r2SCAN run on LiMnO₄ (Cmcm, orthorhombic) finished: net magnetic moment = 0.0 μB/atom
r2SCAN run on La3Ag3Bi4 (I-43d) finished: net magnetic moment = 0.0 μB/atom